| Crystal | Space group | Case | Method | Remark | Wind effective charge–resistivity product K for current along the hop direction (negative if the atom is pushed with the electrons) [uOhm cm] |
|---|---|---|---|---|---|
| LiAl | Fd-3m | jump of one host Li atom into a neighboring Li vacancy, 2.75 Å jump with fractional vector -0.25, 0.25, 0.25 | RPBE + a wind-force scattering model | the same calculation in r2SCAN missed its lab check; may be far off, as the crystal has few carriers; the calculated sign isn't robust | -33 |